First-principles data

Q: What does PBEsol give for the band of the Hf-Cl stretch of Cl bonded to Hf (one mode per cell) at the reacting site after the step O-HfCl3* + H2O → O-HfCl2(OH)* + HCl (earlier: HfCl4 binds at O-H and loses Cl as HCl) on Q³ α-cristobalite SiO$_{2}$(101) surface (4.9 SiOH nm⁻²) (A$_{cell}$ = 1.6 nm²) (remark: the product may have lower forms)?
A: The average length of the stretching bonds is 2.332 Å.

Q: What does B2GP-PLYP-D3(BJ)//ωB97X-D3(BJ) give for ion-pair production in the gas phase (e + MoCl$_{2}$I → MoCl$_{2}$⁺ + I⁻ + e) (remark: not checked against measurements)?
A: The thermochemical threshold at 0 K is 8.42 eV.